Crystal, Symmetry, Functional, Remark, Conduction-band effective mass [m0]
rhombohedral Ga5InBN7, R3m, r2SCAN meta-GGA, -, 0.18
Mg5VO6, C2/m, DFT-LDA, -, 0.36
tetragonal BeLiP, P4/nmm, GGA-PBEsol, -, 0.32
LuSi2TaO8, I-4, r2SCAN meta-GGA, doubtful, 5.41